Calculated properties

Within r2SCAN+rVV10, InCl3 adsorbed on the α-cristobalite SiO2 (101) surface with 2.4 OSiMe3 nm⁻² and 2.4 OH nm⁻² (undissociated, 0.61 molecules/nm²) (remark: distant slab atoms move, so it may depend on the cell's size; one of several forms of this termination) is found to have a deformation energy of the surface of 0.46 eV, a deformation energy of the adsorbate of 0.18 eV, an interaction energy of the deformed adsorbate and surface of -1.85 eV, a nonlocal dispersion term of the adsorption energy of -0.57 eV, a zero-point energy change on adsorption of 0.03 eV and a highest harmonic wavenumber of the adsorbate of 375 cm-1.
MoO2Cl2 adsorbed on an amorphous HfO2 surface carrying 6.7 F per nm² (undissociated, 0.84 molecules/nm²) was studied in r2SCAN+rVV10 (remark: one small patch, and a learned potential made the glass; the surface is metastable, as it has a lower form; at best metastable, as a reacted form is lower in r2SCAN+rVV10), where its deformation energy of the surface equals 0.53 eV, its deformation energy of the adsorbate equals 0.38 eV, its interaction energy of the deformed adsorbate and surface equals -2.38 eV, its nonlocal dispersion term of the adsorption energy equals -0.39 eV, its zero-point energy change on adsorption equals 0.04 eV and its highest harmonic wavenumber of the adsorbate equals 957 cm-1.